First-principles data

TaInO2 [No. 166] by MS-B86bl → formation energy -1.51 eV/atom
Ti6Mn3TlCd2 [No. 65] by DFT-PBEsol → formation energy -0.19 eV/atom
TiSi2S6 [No. 162] by MS1 → formation energy -0.62 eV/atom
MoNb6Pd [No. 139] by PET-MAD-S 1.6 (machine-learned potential) → formation energy -0.08 eV/atom
Hf3ZrIr4As4 [P-43m] by BEEF-vdW → formation energy -0.83 eV/atom
La2PdCuGe2 [No. 187] by DFT-r2SCAN → formation energy -0.88 eV/atom
Zr2CO [P4mm] by vdW-DF-cx (remark: doubtful: it includes the strain energy of another functional's geometry) → formation energy -1.87 eV/atom
MnFe2Ga3 [No. 65] by DFT-r2SCAN → formation energy -0.10 eV/atom
YCu2GeAs [I4mm] by DFT-HSE06 → formation energy -0.59 eV/atom
TaPdIn [No. 63] by DFT-PBEsol → formation energy -0.18 eV/atom
BaGa2Sn3 [No. 191] by r2SCAN+SOC → formation energy -0.20 eV/atom
Ti2MoAl2 [C2/m] by r2SCAN+SOC → formation energy -0.33 eV/atom
Be2SnSiP4 [No. 82] by DFT-r2SCAN → formation energy -0.36 eV/atom
Ag2ZnSiSe2S2 [No. 7] by rev-vdW-DF2 (remark: doubtful: it includes the strain energy of another functional's geometry) → formation energy -0.44 eV/atom
ordered In0.6Ga0.4Sb [No. 160] by DFT-PBEsol → formation energy -0.07 eV/atom
TaNbV2C3 [No. 160] by rev-vdW-DF2 (remark: doubtful: it includes the strain energy of another functional's geometry) → formation energy -0.51 eV/atom